Simulation summary

At the r²SCAN level, orthorhombic La₃Sc [Imm2] (+1.2% [010] uniaxial strain) shows a longest Sc bond length in the first coordination shell of 3.847 Å and an average lateral strain of -0.336 %.